Simulation summary

Crystal	Space group	Case	Method	Result	experiment
ZnRhPtTi	I-4m2, no. 119	-	MACE-MPA-0 (machine-learned potential)	polycrystalline shear modulus in the Voigt-Reuss-Hill approximation 77.77 GPa; VRH-averaged elastic modulus E 206.0 GPa; C11 263.2 GPa; C12 168.6 GPa; C13 155.8 GPa; C33 270.8 GPa	-
MgInAlS4	I-4	-	PBEsol	polycrystalline shear modulus in the Voigt-Reuss-Hill approximation 17.18 GPa; VRH-averaged elastic modulus E 44.32 GPa; C11 50.02 GPa; C12 23.47 GPa; C13 31.11 GPa; C33 45.48 GPa	-
CdZn3SeS2Te	Cm	-	PBEsol	polycrystalline shear modulus in the Voigt-Reuss-Hill approximation 23.13 GPa; VRH-averaged elastic modulus E 61.37 GPa; highest zone-center phonon frequency of the computed cell 284.9 cm-1; alloy formation enthalpy from the Cm parent compounds CdZn3S3Te and CdZn3Se3Te 5.347 meV atom⁻¹; Poisson's ratio ν_H in the Hill approximation 0.327; polycrystalline P-wave velocity 4.179 km/s	-
ThHfF8	I-4m2, no. 119	-	PBEsol	polycrystalline shear modulus in the Voigt-Reuss-Hill approximation 24.41 GPa; VRH-averaged elastic modulus E 64.66 GPa; C11 195.6 GPa; C12 60.05 GPa; C13 40.60 GPa	-
Sn2Ag4S2TeSe3	P1, no. 1	-	PET-OMat-S (machine-learned potential)	polycrystalline shear modulus in the Voigt-Reuss-Hill approximation 12.39 GPa; VRH-averaged elastic modulus E 33.82 GPa; highest zone-center phonon frequency of the computed cell 271.6 cm-1; alloy formation enthalpy from the Cmc21 parent compounds Ag2SnSSe2 and Ag2SnSTe2 2.141 meV atom⁻¹; Poisson's ratio ν_H in the Hill approximation 0.364; polycrystalline P-wave velocity 3.287 km/s	-
MgTiCu4	Cmmm	-	PET-OMAD-S (machine-learned potential)	polycrystalline shear modulus in the Voigt-Reuss-Hill approximation 50.61 GPa; VRH-averaged elastic modulus E 133.0 GPa; Poisson's ratio ν_H in the Hill approximation 0.314; polycrystalline P-wave velocity 5.207 km/s; v_t (polycrystal) 2.711 km/s; Debye temperature from elastic constants 383.0 K	-
WCd3N4	I-42m, no. 121	-	PBEsol	polycrystalline shear modulus in the Voigt-Reuss-Hill approximation 38.27 GPa; VRH-averaged elastic modulus E 104.7 GPa; C11 171.4 GPa; C12 112.5 GPa; C13 113.5 GPa	-
AgCuTlInSe4	I-4	-	PET-OMat-S (machine-learned potential)	polycrystalline shear modulus in the Voigt-Reuss-Hill approximation 16.38 GPa; VRH-averaged elastic modulus E 43.89 GPa; highest zone-center phonon frequency of the computed cell 195.1 cm-1; alloy formation enthalpy from the I-42m parent compounds AgCuIn2Se4 and AgCuTl2Se4 -0.110 meV atom⁻¹; Poisson's ratio ν_H in the Hill approximation 0.340; polycrystalline P-wave velocity 3.341 km/s	-
TaK3Te4	I-43m, no. 217	-	PET-OMat-S (machine-learned potential)	polycrystalline shear modulus in the Voigt-Reuss-Hill approximation 2.77 GPa; VRH-averaged elastic modulus E 7.63 GPa; C11 23.86 GPa; C12 3.89 GPa; C44 0.70 GPa; Poisson's ratio ν_H in the Hill approximation 0.379	-
Pd2AuZn3	P4/mmm	-	PET-OMAD-S (machine-learned potential)	polycrystalline shear modulus in the Voigt-Reuss-Hill approximation 41.47 GPa; VRH-averaged elastic modulus E 113.6 GPa; C11 190.5 GPa; C12 116.5 GPa; C13 134.6 GPa; C33 159.5 GPa	-
ZrTi3C2As2	P3m1, no. 156	-	PBEsol	polycrystalline shear modulus in the Voigt-Reuss-Hill approximation 79.12 GPa; VRH-averaged elastic modulus E 206.6 GPa; C11 231.6 GPa; C12 147.6 GPa; C13 135.7 GPa; C33 298.8 GPa	-
AuCs5O2S	P4/mmm, no. 123	-	PBEsol	polycrystalline shear modulus in the Voigt-Reuss-Hill approximation 8.05 GPa; VRH-averaged elastic modulus E 21.60 GPa; C11 38.76 GPa; C12 8.73 GPa; C13 14.65 GPa	-
Ru2LaBGe2	P4/mmm, no. 123	-	PBEsol	polycrystalline shear modulus in the Voigt-Reuss-Hill approximation 97.85 GPa; VRH-averaged elastic modulus E 244.8 GPa; C11 358.3 GPa; C12 111.1 GPa; C13 71.53 GPa; C33 270.7 GPa	-
Hf2NbSiC4	P3m1, no. 156	-	MACE-MPA-0 (machine-learned potential)	polycrystalline shear modulus in the Voigt-Reuss-Hill approximation 38.68 GPa; VRH-averaged elastic modulus E 106.2 GPa; C11 187.0 GPa; C12 113.7 GPa; C13 109.8 GPa; C33 220.9 GPa	-
ordered AlP0.2As0.8	I-4m2, no. 119	-	GFN1-xTB (tight binding)	polycrystalline shear modulus in the Voigt-Reuss-Hill approximation 29.67 GPa; VRH-averaged elastic modulus E 77.67 GPa; C11 115.1 GPa; C12 32.72 GPa; C13 55.16 GPa; C33 92.96 GPa	-
Ga2RhRu	P4/mmm, no. 123	-	PET-OMat-S (machine-learned potential)	polycrystalline shear modulus in the Voigt-Reuss-Hill approximation 83.65 GPa; VRH-averaged elastic modulus E 218.7 GPa; C11 298.2 GPa; C12 136.8 GPa; C13 133.2 GPa; C33 301.2 GPa	-
CdZn5Te6	P31m, no. 157	-	bond-order (force field)	polycrystalline shear modulus in the Voigt-Reuss-Hill approximation 21.44 GPa; VRH-averaged elastic modulus E 56.66 GPa; highest zone-center phonon frequency of the computed cell 240.8 cm-1; alloy formation enthalpy from the P63mc parent compounds ZnTe and CdTe 0.090 meV atom⁻¹; Poisson's ratio ν_H in the Hill approximation 0.322; polycrystalline P-wave velocity 3.727 km/s	-
TiMg6O8	Fm-3m, no. 225	-	rigid-ion Morse (force field)	polycrystalline shear modulus in the Voigt-Reuss-Hill approximation 82.26 GPa; VRH-averaged elastic modulus E 206.5 GPa; C11 229.0 GPa; C12 96.32 GPa; C44 95.00 GPa; Poisson's ratio ν_H in the Hill approximation 0.255	-
calcium fluoride (CaF2)	Fm-3m, no. 225	starting from the Immm structure	r2SCAN	polycrystalline shear modulus in the Voigt-Reuss-Hill approximation 44.92 GPa; VRH-averaged elastic modulus E 115.7 GPa; C11 171.4 GPa; C12 50.55 GPa; C44 36.78 GPa	shear modulus 42 GPa (polycrystal), Young's modulus 103 GPa, C11 164.2 GPa (298 K, adiabatic), C12 47 GPa (single crystal, 298 K), C44 33.92 GPa (single crystal)
V5TaC3	R3, no. 146	-	PET-MAD-S 1.6 (machine-learned potential)	polycrystalline shear modulus in the Voigt-Reuss-Hill approximation 115.7 GPa; VRH-averaged elastic modulus E 294.4 GPa; C11 442.3 GPa; C12 95.96 GPa; C13 103.6 GPa; C33 443.6 GPa	-
Cu2C4N2H4IBr	P1, no. 1	-	PET-MAD-S 1.6+D3(BJ) (machine-learned potential)	polycrystalline shear modulus in the Voigt-Reuss-Hill approximation 6.73 GPa; VRH-averaged elastic modulus E 17.71 GPa; highest zone-center phonon frequency of the computed cell 3164 cm-1; alloy formation enthalpy from the P-1 parent compounds CuC2NH2Br and CuC2NH2I 2.192 meV atom⁻¹; Poisson's ratio ν_H in the Hill approximation 0.316	-
In2Si4O11	P-1, no. 2	-	rVV10	polycrystalline shear modulus in the Voigt-Reuss-Hill approximation 25.32 GPa; VRH-averaged elastic modulus E 67.33 GPa; Poisson's ratio ν_H in the Hill approximation 0.330	-
Ga2In2Te5Se	Cm, no. 8	-	rVV10	polycrystalline shear modulus in the Voigt-Reuss-Hill approximation 10.47 GPa; VRH-averaged elastic modulus E 27.95 GPa; highest zone-center phonon frequency of the computed cell 214.6 cm-1; alloy formation enthalpy from the Cmc21 parent compounds InGaSe3 and InGaTe3 17.17 meV atom⁻¹; Poisson's ratio ν_H in the Hill approximation 0.335	-
TiHfSe3S	C2, no. 5	-	rVV10	polycrystalline shear modulus in the Voigt-Reuss-Hill approximation 22.36 GPa; VRH-averaged elastic modulus E 55.68 GPa; highest zone-center phonon frequency of the computed cell 305.8 cm-1; alloy formation enthalpy from the C2/c parent compounds HfTiS4 and HfTiSe4 3.877 meV atom⁻¹; Poisson's ratio ν_H in the Hill approximation 0.245	-